DFT results

## HfGa3Al2 (Cmmm)
DFT (r2SCAN) results
reflectance (450 nm): 66 %
reflectance (550 nm): 63 %
reflectance (633 nm): 65 %
reflectance (650 nm): 66 %

## La6GaSn (P4/mmm)
DFT (r2SCAN) results
reflectance (450 nm): 59 %
reflectance (550 nm): 64 %
reflectance (633 nm): 64 %
reflectance (650 nm): 64 %

## Mg6Pt5Ga (Immm)
DFT (r2SCAN) results
reflectance (450 nm): 58 %
reflectance (550 nm): 64 %
reflectance (633 nm): 67 %
reflectance (650 nm): 68 %

## CaLaAgSi3 (Fmmm)
DFT (r2SCAN) results
reflectance (450 nm): 42 %
reflectance (550 nm): 47 %
reflectance (633 nm): 41 %
reflectance (650 nm): 40 %

## Mn3Sn (Fm-3m)
DFT (r2SCAN) results
reflectance (450 nm): 42 %
reflectance (550 nm): 44 %
reflectance (633 nm): 43 %
reflectance (650 nm): 45 %

## SnTa3S8 (P6_3mc)
DFT (r2SCAN) results
reflectance (450 nm): 39 %
reflectance (550 nm): 30 %
reflectance (633 nm): 32 %
reflectance (650 nm): 32 %

## YMg5Pt (Cmcm)
DFT (r2SCAN) results
reflectance (450 nm): 68 %
reflectance (550 nm): 71 %
reflectance (633 nm): 72 %
reflectance (650 nm): 73 %

## Fe4Pt5 (I4/mmm)
DFT (r2SCAN) results
reflectance (450 nm): 62 %
reflectance (550 nm): 64 %
reflectance (633 nm): 65 %
reflectance (650 nm): 64 %

## YSc4Rh5 (P4/mmm)
DFT (r2SCAN) results
reflectance (450 nm): 29 %
reflectance (550 nm): 46 %
reflectance (633 nm): 56 %
reflectance (650 nm): 56 %

## Y3GeN2 (P63/mmc)
DFT (r2SCAN) results
reflectance (450 nm): 34 %
reflectance (550 nm): 52 %
reflectance (633 nm): 54 %
reflectance (650 nm): 54 %

## YPdAs (P6_3/mmc)
DFT (r2SCAN) results
reflectance (450 nm): 41 %
reflectance (550 nm): 48 %
reflectance (633 nm): 51 %
reflectance (650 nm): 51 %

## La2Pt8Si (Amm2)
DFT (r2SCAN) results
reflectance (450 nm): 54 %
reflectance (550 nm): 58 %
reflectance (633 nm): 62 %
reflectance (650 nm): 62 %